Simulation summary

[r²SCAN+rVV10] PrKSiSe₄ [P2₁]: isochoric specific heat at 298 K = 0.311 J/(g K)